Simulation summary

Compound  Symmetry  Method  Remark  Highest-frequency Γ mode without LO–TO splitting [cm-1]
Be<sub>2</sub>Zn<sub>3</sub>S<sub>5</sub>  R3m, #160  DFT-PBEsol  without LO-TO splitting  605